crystal; symmetry; system; functional; remark; result
diffusion of the interstitial O along the coincidence interface of NiAl(110) with Ta-terminated WC-type TaN(0001); -; 13:20 surface unit cells, twist angle 16.1°, in-plane strain in TaN of 1.5% and -0.6%; RPBE; "the same calculation in r2SCAN missed its lab check; an idealized interface"; "diffusion barrier along [001] 1.76 eV; diffusion barrier along [11̄0] 1.76 eV; lowest-direction migration energy relative to bulk 1.67 eV; migration barrier in the easiest direction minus the bulk's, plus the segregation energy -0.57 eV"
cubic Au; Fm3̄m; Bi diffusion by exchange with a vacancy, substituting for Au, as a complex with a vacant Au site; RPBE on r2SCAN geometries; not checked against measurements; "migration energy for three-dimensional diffusion 0.43 eV; highest saddle-point energy for solute jumps, relative to the most stable solute–vacancy pair 0.39 eV; solute–vacancy binding enthalpy at 0 K (positive when the pair is bound) 0.18 eV"
C-type Y₂O₃; -; diffusion of Y-site Fe via Y vacancies, path: the lowest for long-range travel, charge -3; PBEsol; not checked against measurements; migration energy ΔE_m 2.25 eV
TaC; Fm-3m; Cr migration by the interstitial mechanism; RPBE on r2SCAN geometries; not checked against measurements; "migration energy for three-dimensional diffusion 1.22 eV; formation energy of the highest transition state for Cr migration, referenced to bulk Cr 8.17 eV"
hexagonal Ti₃SiC₂; P6₃/mmc; Cd hopping between interstitial positions; PBEsol on r2SCAN geometries; not checked against measurements; "activation energy for migration within the (001) plane 0.55 eV; formation energy of the highest transition state for Cd migration, referenced to bulk Cd 2.91 eV"
orthorhombic nickel silicide NiSi; Pnma; Be diffusion by exchange with a vacancy, substitutional on the Si site, paired with a Si vacancy, b < a < c setting; RPBE on r2SCAN geometries; "not checked against measurements; activation energies built on it missed their lab check"; "diffusion barrier along [010] 0.82 eV; upper bound on the migration barrier for three-dimensional diffusion 1.37 eV; highest saddle-point energy for solute jumps, relative to the most stable solute–vacancy pair 0.82 eV"
Ni3Si; Pm-3m; Ge migration by the interstitial mechanism; RPBE on r2SCAN geometries; not checked against measurements; "activation energy for migration within the (100) plane 0.70 eV; migration energy for three-dimensional diffusion 1.12 eV; formation energy of the highest transition state for Ge migration, referenced to bulk Ge 4.01 eV"
orthorhombic zirconium silicide ZrSi₂; Cmcm; Re diffusion by exchange with a vacancy, Zr-site substitution with a V_Zr partner, c < a < b setting; RPBE on r2SCAN geometries; "not checked against measurements; an upper bound; activation energies built on it missed their lab check"; "diffusion barrier along [100] 3.83 eV; upper bound on E_m for in-plane migration in (010) 4.12 eV; highest saddle-point energy for solute jumps, relative to the most stable solute–vacancy pair 3.27 eV"